Simulation summary

SnGe2SeTe2 (Cm, no. 8), +1.5% strain along [010], no Poisson relaxation | PBEsol | energy relative to the unstrained cell: 1.658 meV/atom | uniaxial stress, positive in tension: 1.414 GPa
Ge2As2Te5 (P-3m1, no. 164), +0.5% [0001] uniaxial strain | HSE06 | calculated band gap: 0.56 eV
CdI2-type germanium(IV) sulfide | HSE06+D3(BJ) (remark: doubtful: it includes the strain energy of another functional's geometry) | energy relative to the P3121 structure: 17.20 meV/atom
VW2Se4Te2 (P3m1), on the lattice of TaW2Se4Te2 | HSE06 (remark: doubtful) | calculated band gap: 0.36 eV
Mo3W4 (R-3m, no. 166), (0001) in-plane biaxial strain of -2.4% | r2SCAN | strain normal to the (0001) plane: 2.404 %
Fe3Cr (Pmmn, no. 59) | MACE-MPA-0 (machine-learned potential) (remark: without LO-TO splitting) | highest zone-center phonon: 182 cm⁻¹
Cu3AlPt2TaTi (Pmm2, no. 25) | EAM (force field) (remark: doubtful: it relaxed to a cell whose proportions differ from the given one's by over 8%; without LO-TO splitting) | highest zone-center phonon: 311 cm⁻¹
Sn6CoPd (R-3, no. 148) | r2SCAN+rVV10 | density of states within about 0.2 eV of the Fermi level: 0.594 states/eV per atom
HfLi2Na2S2O2 (C2/m, no. 12) | TASK | electron effective mass: 1.62 electron masses
Be5Fe (F-43m), -1.5% uniaxial strain along [001] | optB88-vdW+SOC | density of states within about 0.2 eV of the Fermi level: 0.535 states/eV per atom | largest spin moment on one atom: 1.234 μB | largest orbital moment on one atom, in size: 0.092 μB
Sc2CdCs4Cl12 (R-3m, no. 166) | PET-MAD-S 1.6 (machine-learned potential) | volume: 29.9 Å³ per atom
Cd3Cr (Pm-3m, no. 221) | PBEsol (remark: not the ground state) | elastic constant C12: 66.33 GPa | elastic constant C44: 43.42 GPa | largest spin moment on one atom: 3.550 μB | Poisson's ratio (Hill average): 0.339 | longitudinal speed of sound in a polycrystal: 3.618 km/s | transverse speed of sound in a polycrystal: 1.788 km/s